Computed values

| crystal | symmetry | theory | volume per atom [Å3/atom] |
|---|---|---|---|
| TaSn | P2$_1$3, cubic | optB88-vdW | 20.7 |